Computed values

Ba₄ZrN₄ (space group P1̄)
functional: r2SCAN
hole mass 31° off [111̄]: 0.99 m_e
hole mass 12° off [101]: 1.0 m_e
hole mass 21° off [11̄1̄]: 4.2 m_e

C₁₂H₁₂CuN₁₀O₂ (space group P2₁/c)
functional: r²SCAN+rVV10
b-axis hole mass mh,b: 21 m_e
hole effective mass at 7° from the a axis: 33 m_e

Ag₂MnSiS₄ (space group I4̄2m)
functional: r2SCAN
effective mass of holes in the a–b plane: 1.5 m_e
hole effective mass along the c axis: 6.7 m_e

C₁₀H₈Br₂N₂Zn (space group P1̄)
functional: r²SCAN+rVV10
m*h,a: 1.7 m_e